Simulation summary

Q: What does LDA give for Ga₂NSb (space group P3m1) (using the Ga₂NAs cell parameters)?
A: The DOS near EF (about ±0.4 eV) is 0.258 states/eV per atom.

Q: What does PBE give for W₃Mo₃Co₇ (space group R3m) (+3% [0001] uniaxial strain, lateral dimensions fixed)?
A: The DOS near EF (about ±0.4 eV) is 1.187 states/eV per atom, the DOS spin polarization near EF is -5.39 % and the largest local spin magnetic moment μ_spin is 0.955 μ_B.

Q: What does PBE give for Co₃NiSi₈ (space group R-3m)?
A: The DOS near EF (about ±0.4 eV) is 0.278 states/eV per atom.

Task: estimate the PBEsol result for Hf₄CN₃ (space group Pmmm) (under 3 GPa pressure).
Answer: DOS near EF (about ±0.4 eV) 0.268 states/eV per atom

Task: estimate the PBE result for GaAl₂As₃ (space group P-3m1).
Answer: DOS near EF (about ±0.4 eV) 0.430 states/eV per atom

Q: What does vdW-DF give for ordered Ta₀.₅Nb₂.₅Mo₃Al₂ (space group C2) (remark: doubtful)?
A: The DOS near EF (about ±0.4 eV) is 0.857 states/eV per atom.

Q: What does r2SCAN give for Mn2CoNi (space group Pmmm) (at 8 GPa)?
A: The DOS near EF (about ±0.4 eV) is 0.848 states/eV per atom, the DOS spin polarization near EF is -43.27 % and the largest local spin magnetic moment μ_spin is 3.293 μ_B.

Task: estimate the LDA result for TiV₄Si₃ (space group I4/mcm) (-1.5% equibiaxial strain in (001)) (remark: doubtful: the average over energy may be far from the value at the Fermi level itself, and can even change the other way).
Answer: DOS near EF (about ±0.4 eV) 0.864 states/eV per atom

Task: estimate the PBEsol result for Fe₇Co₄Ni₃ (space group P4/mmm) (under 8 GPa pressure).
Answer: DOS near EF (about ±0.4 eV) 1.059 states/eV per atom, DOS spin polarization near EF -66.04 % and largest local spin magnetic moment μ_spin 2.668 μ_B

Task: estimate the LDA result for face-centered cubic germanium (under 1.5 GPa pressure).
Answer: DOS near EF (about ±0.4 eV) 0.435 states/eV per atom and H − H_diamond 250.8 meV atom⁻¹

Task: estimate the LDA result for Y-123 (YBa₂Cu₃O₇) (-4.5% equibiaxial strain in (010)).
Answer: DOS near EF (about ±0.4 eV) 0.364 states/eV per atom

Task: estimate the r2SCAN+rVV10 result for MoNbTi₂O₈ (space group C2/m) (under 8 GPa pressure).
Answer: DOS near EF (about ±0.4 eV) 0.214 states/eV per atom, DOS spin polarization near EF 45.60 % and largest local spin magnetic moment μ_spin 2.067 μ_B

Task: estimate the PBE result for NbTi3O8 (space group C222) (remark: doubtful).
Answer: DOS near EF (about ±0.4 eV) 0.348 states/eV per atom and DOS spin polarization near EF 22.42 %

Task: estimate the r2SCAN result for NbMoGe₂Si₂ (space group Pm) (-0.75% equibiaxial strain in (001)).
Answer: DOS near EF (about ±0.4 eV) 0.301 states/eV per atom, E_strain 2.071 meV atom⁻¹ and avg. in-plane stress (+ = tension) -2.781 GPa

Q: What does PBE give for ordered Zr₀.₅Ti₀.₅Si (space group Pmc2₁)?
A: The DOS near EF (about ±0.4 eV) is 0.393 states/eV per atom.

Task: estimate the PBEsol result for W₂MoO₉ (space group P4/mmm).
Answer: DOS near EF (about ±0.4 eV) 0.110 states/eV per atom

Task: estimate the PBE result for TiTaAl₂ (space group P3m1) (-1.2% equibiaxial strain in (0001)) (remark: doubtful: the average over energy may be far from the value at the Fermi level itself, and can even change the other way).
Answer: DOS near EF (about ±0.4 eV) 0.838 states/eV per atom

Task: estimate the revPBE result for Fe₃AlH (space group Pm-3m) (spin-unpolarized).
Answer: DOS near EF (about ±0.4 eV) 1.672 states/eV per atom

Task: estimate the vdW-DF-C09 result for W₂MoVS₈ (space group Pmm2) (+2% [001] uniaxial strain, lateral dimensions fixed).
Answer: DOS near EF (about ±0.4 eV) 0.236 states/eV per atom

Task: estimate the revTPSS result for ordered Ta₀.₅Nb₀.₅MoAl₆ (space group Pmmm).
Answer: DOS near EF (about ±0.4 eV) 0.396 states/eV per atom

Task: estimate the PBE result for Li₁₃Al₅ (space group P-3m1).
Answer: DOS near EF (about ±0.4 eV) 0.363 states/eV per atom

Q: What does r2SCAN give for RuCo₄Si₁₀ (space group Immm) (+1.5% equibiaxial strain in (001))?
A: The DOS near EF (about ±0.4 eV) is 0.390 states/eV per atom.

Task: estimate the AM05 result for ordered PdNi₃Ge₃.₅Si₀.₅ (space group Pm) (+0.5% equibiaxial strain in (001)).
Answer: DOS near EF (about ±0.4 eV) 0.312 states/eV per atom

Task: estimate the PBEsol result for TaNSe (space group P2₁/c) (-1.6% [010] uniaxial strain).
Answer: DOS near EF (about ±0.4 eV) 0.153 states/eV per atom, E_strain 2.313 meV atom⁻¹ and σ_uniaxial (tensile > 0) -3.309 GPa